Simulation summary

Crystal; Case; Functional; Remark; Initial-state part of the Cl 2p3/2 shift (relative to Cl bonded to Cl in gaseous Cl2) [eV]
clean monoclinic HfO2(-111) surface; Cl atom (bonded to Cl) of intact adsorbed Cl2, 0.76 nm⁻² coverage; r2SCAN ΔSCF on r2SCAN+rVV10 geometries; "not checked against measurements; at best metastable, as a reacted form is lower"; 0.04